Computed values

Substitutional phosphorus on the carbon site (P_C) in CSi₇ (No. 38) (1 in 4) was studied in DFT (PBEsol), where its lattice parameter a equals 3.711 Å, its b-axis length equals 7.402 Å, its c-axis length equals 10.40 Å, its average bond length at the dopant site (4 nearest neighbors) equals 2.404 Å and its atomic volume change ΔΩ/Ω0 equals 3.192 %.

Substitutional silicon on the gallium site (Si_Ga) in InGaSe₂ (No. 187) (1 in 8) was studied in PBE+D3(BJ), where its lattice parameter a equals 3.915 Å, its c-axis length equals 16.11 Å, its average bond length at the dopant site (4 nearest neighbors) equals 2.399 Å and its atomic volume change ΔΩ/Ω0 equals 0.039 %.

CdZn₂Te₃ (112̄0) (No. 156) (8.7 Å film) was studied in PBE+D3, where its E_vac − E_CBM equals 3.3 eV.

A neutral tin vacancy (V_Sn) (next to 5 S and 1 Se) in Sn₂S₃Se (No. 44) (24-atom cell, from the pure elements) was studied in DFT (PBEsol), where its E_form equals 2.9 eV.

Substitutional scandium on the molybdenum site (Sc_Mo) in TiMoSe₄ (No. 187) (1 in 4) was studied in PET-OMAD-S (machine-learned potential) (remark: doubtful: it includes the strain energy of another functional's geometry), where its substitutional energy equals -0.6 eV.

CoNi₂Al₃ (010) (No. 65) (6.1 Å film) was studied in DFT (PBE), where its mean NN distance equals 2.457 Å, its vertical distance between the film's topmost and bottommost nuclei equals 4.186 Å and its shortest nearest-neighbor distance equals 2.418 Å.

A free-standing 2D crystal of SnGeS₄ was studied in DFT (PBE), where its lattice parameter a equals 5.166 Å and its distance between the outermost atomic planes equals 2.953 Å.

A neutral Ge vacancy (site 4 of 5) in Ge5Si7 (P3m1) (36-atom cell) was studied in r2SCAN meta-GGA (remark: doubtful), where its total magnetization of the cell equals 0.186 Bohr magnetons and its maximum local spin moment equals 0.017 Bohr magnetons.

CoNiSi₄ (No. 123) was studied in DFT (PBE), where its lattice parameter a equals 3.806 Å and its c-axis length equals 5.379 Å.

A neutral tungsten vacancy (V_W) in TaWC₂ (No. 187) (32-atom cell) was studied in DFT (PBEsol), where its mean radial displacement of the defect's first coordination shell (positive outward) equals 0.058 Å and its largest displacement of a host atom equals 0.147 Å.

Within MACE-MPA-0+D3(BJ) (machine-learned potential), HfTiSi₂C₄ (No. 156) (remark: doubtful: the cell is unstable against strain in DFT) is found to have an elastic modulus C11 of 250.3 GPa, an elastic modulus C12 of 162.6 GPa, an elastic modulus C13 of 111.5 GPa, an elastic modulus C33 of 249.8 GPa and an elastic modulus C44 of -90.33 GPa.

Within DFT-LDA, a neutral Al-on-P antisite in AlPO4 (I-4) (under -1% of biaxial strain in the (001) plane, 30-atom cell) is found to have a total magnetization of the cell of 2 Bohr magnetons and a maximum local spin moment of 0.503 Bohr magnetons.